Computed values

1. KSb (P21/c, #14): r2SCAN+rVV10 b-axis hole effective mass 0.98 mₑ, effective hole mass 16° away from the [10−1] direction 3.1 mₑ, effective hole mass 21° away from the [101] direction 8.2 mₑ
2. langasite-type Sr3Al3NbSi2O14: DFT (r2SCAN) bulk elastic modulus 107 GPa
3. Y2Pd3AgGe4 (P-4m2): DFT (r2SCAN) width of the energy range where the principal components of Re ε differ in sign 0.00 eV, ⟨ε2^inter⟩ (800–2500 nm) 27
4. KBaBiPoO6 (P21/m, #11): DFT (r2SCAN) absorption cross section per particle volume (C_abs/V) for a small sphere immersed in water, 400 to 700 nm 13 μm²/μm³, absorption cross section per particle volume (C_abs/V) for a small sphere immersed in water, 700 to 1350 nm 19 μm²/μm³
5. Ba4SrIn (P4/mmm, #123): DFT (r2SCAN) barium 5p occupation number per atom 6.0, EF-referenced center of mass of the occupied Ba 5p partial DOS -14.67 eV, indium 5s occupation number per atom 1.7, EF-referenced center of mass of the occupied In 5s partial DOS -5.01 eV, indium 5p occupation number per atom 2.9, EF-referenced center of mass of the occupied In 5p partial DOS -0.99 eV
6. Sc2HfPd3 (Cmmm): DFT (r2SCAN) lightness (L*) 71, CIELAB a* (+ red, − green) 9, CIE b* 25, C* 26
7. Na2LiBi (P63/mmc, #194): r2SCAN+rVV10 bismuth 6s occupation number per atom 1.8, centre of gravity of the occupied Bi 6s states with respect to the top of the valence band -9.81 eV, bismuth 6p occupation number per atom 4.8, centre of gravity of the occupied Bi 6p states with respect to the top of the valence band -1.22 eV
8. TiVMoO6 (P42nm, #102): r2SCAN+U energy above the convex hull 29 meV/atom, ρ 5.02 g/cc
9. Sc3Mg2Ag (P4/mmm, #123): DFT (r2SCAN) magnetic moment 0.05 μB/atom
10. Sc4Rh3Pd (P4/mmm, #123): DFT (r2SCAN) unscreened plasma frequency 4.63 eV, rms Fermi velocity ⟨v_F²⟩^(1/2) 5.99 ×10⁵ m/s, product of resistivity and mean free path 14.6 ×10⁻¹⁶ Ω m², min. plasma freq. 3.65 eV, largest principal value of ωp 6.14 eV, ρλ along the most favorable axis 9.28 ×10⁻¹⁶ Ω m²
11. GaO (Immm, #71): DFT (r2SCAN) mh* along c 0.22 mₑ, b-axis hole effective mass 1.5 mₑ, a-axis hole effective mass 8.3 mₑ
12. RbCdIn2Cl5 (I4/mcm, #140): r2SCAN+rVV10 rubidium 4p occupation number per atom 6.0, centre of gravity of the occupied Rb 4p states with respect to the top of the valence band -10.39 eV, cadmium 4d occupation number per atom 10, centre of gravity of the occupied Cd 4d states with respect to the top of the valence band -8.72 eV, indium 5s occupation number per atom 1.8, centre of gravity of the occupied In 5s states with respect to the top of the valence band -2.59 eV